First-principles data

Crystal & Space group & Theory & Remark & Harmonic average of the effective mass of holes over crystal directions [m0] \\
\hline
Cu2AlGaO4 & P-3m1 & DFT (PBEsol) & doubtful & 3.896 \\